Computed values

compound & space group & system & functional & lattice thermal conductivity (k$_{L}$) [W/m-K] & lattice thermal conductivity κ$_{pure}$ of isotopically pure material [W/m-K] & lattice thermal conductivity of a polycrystal with 100 nm grains [W/m-K] & lattice component of thermal diffusivity [mm²/s] & volumetric heat capacity at constant volume [MJ/(m³ K)] & anharmonic linewidth/frequency (heat-capacity-weighted, %) \\
\hline
Cu$_{3}$Nb$_{2}$O$_{8}$ & P$\bar{1}$ & T/K = 600 & DFT (r2SCAN) & 2.0 & 2.0 & 1.8 & 0.68 & 2.90 & 7.5 \\